r²SCAN predicts that a (11-20)-oriented surface of Al2IrLa [#160] (4.4 Å thick film) has a density of states N(E) averaged over approximately EF ± 0.2 eV of 0.735 states/eV per atom.
SevenNet-l3i5+D3(BJ) (machine-learned potential) predicts that neutral interstitial H in Ba2Sr7 [#162] (27-atom simulation cell, Ba-rich chemical potentials) has an E_form of -0.9 eV.
PBEsol+DMFT gives a (11-20)-oriented surface of AlCrF6 [#148] (5.0 Å thick film) a max. long-lived d moment (PM state) of 2.926 Bohr magnetons and a largest instantaneous d-shell moment m_inst of 3.006 Bohr magnetons.
rVV10 gives a sheet of ZnPS3 [P-1] (2 layers) an energy of cleavage of 0.3 J/m².
r2SCAN+D3(BJ) gives a neutral O interstitial in LiSb3O8 [P21/c] (48-atom cell, from the pure elements) (remark: doubtful: the cell isn't fully relaxed) an E_form of 2.4 eV.
HSE06 predicts that the (010) surface of BaBi2O6 [Fddd] (4.0 Å film) has a computed bandgap of 3.0 eV. As measured, bulk BaBi2O6 (P-31m) has an optical gap of 1.93 eV (diffuse reflectance).
PET-OMat-S (machine-learned potential) predicts that a Sc atom occupying a Hf lattice site in ordered Hf1.5Zr0.5C [#166] (1 of 12 replaced) has a substitution energy E_sub of 0.3 eV.
r²SCAN gives Ba2MgO6U [#225] a lattice parameter along the a axis of 8.391 angstrom. In the lab, it shows a = 8.379 Å.